Calculated properties

Ti (space group P6_3/mmc), silver on the titanium sublattice at the γ_us configuration for (10-10) slip by 1/3[-12-10] by PBEsol on r2SCAN geometries (remark: not checked against measurements) => segregation energy (on the site nearest the fault plane, negative if bound) 0.032 eV, segregation energy (on the lowest site near the fault, negative if bound) -0.151 eV